Calculations on Al₃CuGaInO₈ (R3m) with r²SCAN yield a cell volume per atom of 10.1 Å³ per atom.